DFT results

According to DFT (r2SCAN), HfZrI₈ (P2/c) has a cell volume per atom of 43.9 A^3/atom. According to hybrid DFT (HSE06), PbLa₆O₄(PO₄)₄ (P1̄) has an optical dielectric constant of 3.42, a lowest optical phonon frequency at Γ of -28 cm^-1 and a top of the phonon spectrum at Γ with the LO–TO correction applied of 1165 cm^-1.